{"formula": "Ir self-diffusion along the Σ3 (112)[1-10] symmetric tilt grain boundary in fcc Ir", "xc": "DFT (PBEsol)", "remark": "the same calculation in r2SCAN missed its lab check", "vacancy migration barrier along [11̄0] (Ir vacancy) [eV]": 1.65, "vacancy migration barrier along [111̄] (Ir vacancy) [eV]": 1.23, "activation energy for Ir self-interstitial migration along [11̄0] [eV]": 0.91, "activation energy for Ir self-interstitial migration along [111̄] [eV]": 0.91}